Computed values

the reaction HCOOH* → HCO* + OH* on Ir(111) precovered with 7.8 CO per nm², 1.03 nm² cell
functional: harmonic transition-state theory on RPBE//rev-vdW-DF2
remark: the layer rearranges into a higher form than its reference, and a lower one may exist
log10 of the backward rate constant in s⁻¹ (300 °C, per site at unit coverages): 9.7

the reaction H2O* + I* → HI* + OH* on Mo(321) precovered with 6.3 I per nm², 1.11 nm² cell
functional: harmonic transition-state theory on RPBE//rev-vdW-DF2
remark: an adsorbed state may be short-lived
log10 of the backward rate constant in s⁻¹ (300 °C, per site at unit coverages): 5.3

reaction Rh(cyclo[CCH2CH2CHCHCH2CH2CH])(acac)* → Rh(acac)* + cyclo[CCH2CH2CHCHCH2CH2CH]* on Rh(211), acac: acetylacetonate
functional: harmonic transition-state theory on optB88-vdW//rev-vdW-DF2
remark: the same calculation in rev-vdW-DF2 missed its lab check on barriers
log10 of the backward rate constant in s⁻¹ (300 °C, per site at unit coverages): 9.0

surface reaction SiH3CH3_ad → SiH2CH3_ad + H_ad on Si-terminated MoSi2(112) (tetragonal phase) in the presence of 6.5 coadsorbed Br per nm², A = 1.24 nm²
functional: harmonic transition-state theory on RPBE//rev-vdW-DF2
remark: the surface itself rearranges; the layer rearranges into a higher form than its reference, and a lower one may exist; the layer has a lower arrangement that the search missed
log10 of the backward rate constant in s⁻¹ (300 °C, per site at unit coverages): 1.0

elementary step SiH2Cl2* → SiHCl2* + H* on Mo3Si(110) (Si termination) with PF3 pre-adsorbed at 3.7 per nm², A = 1.35 nm²
functional: harmonic transition-state theory on r2SCAN+rVV10//rev-vdW-DF2
remark: the same calculation in rev-vdW-DF2 missed its lab check on clean surfaces' barriers; the layer rearranges into a higher form than its reference, and a lower one may exist
log10 of the backward rate constant in s⁻¹ (300 °C, per site at unit coverages): 9.5
log10 of the reaction probability per collision from the gas (300 °C, if the layer doesn't block it): 0.0

reaction SiH3CH3* → CH3* + SiH3* on Ni/Si-terminated NiSi(111) precovered with 1.9 Me-amd per nm², 1.54 nm² cell, Me-amd: N,N'-dimethylacetamidinate
functional: harmonic transition-state theory on r2SCAN+rVV10//rev-vdW-DF2
remark: the same calculation in rev-vdW-DF2 missed its lab check on clean surfaces' barriers; the layer rearranges into a higher form than its reference, and a lower one may exist; the barrier may be too high, as the path starts above the reactants' lowest state; the search may have missed a lower arrangement of the layer; only an estimate, as no saddle converged
log10 of the backward rate constant in s⁻¹ (300 °C, per site at unit coverages): -7.9

the reaction CH3CH2I* → C2H5* + I* on Ru(0001) precovered with 9.8 O per nm², 1.02 nm² cell
functional: harmonic transition-state theory on rev-vdW-DF2
remark: this method missed its lab check on clean surfaces' barriers; the layer rearranges into a higher form than its reference, and a lower one may exist; a structure isn't fully relaxed
log10 of the backward rate constant in s⁻¹ (300 °C, per site at unit coverages): 3.3

bond scission in adsorbed SiF2I2 yielding SiFI2* + F* on the Si/Ti-terminated (131) plane of the C54 polymorph of TiSi2 (Miller indices for a < b < c)
functional: harmonic transition-state theory on r2SCAN+rVV10//rev-vdW-DF2
remark: the same calculation in rev-vdW-DF2 missed its lab check on barriers; it probably has a faster way to split; only an estimate, as no saddle converged; a reactant or product has no intact minimum
log10 of the backward rate constant in s⁻¹ (300 °C, per site at unit coverages): -6.2

reaction Sc(Me-amd)Cp2* → Sc(Me-amd)(Cp)* + (Cp)* on Sc/Si-terminated ScSi(010) (axes c < a < b), Me-amd: N,N'-dimethylacetamidinate
functional: harmonic transition-state theory on RPBE//rev-vdW-DF2
log10 of the backward rate constant in s⁻¹ (300 °C, per site at unit coverages): 1.0
log10 of the reaction probability per collision from the gas (300 °C): -9.5